DFT results

- MnGa2O4 (space group Fd-3m): MS2 mean electron effective mass 0.25 electron masses